Calculated properties

With PET-MAD-S 1.6 (machine-learned potential), we obtain for orthorhombic IrPd₃Ru₂Zn₆ (Cmmm, no. 65) a volume of 13.7 Å^3/atom.
Calculations on tetragonal AgGeS₄Sc (I4̄, no. 82) with r2SCAN yield a volume of 25.2 Å^3/atom.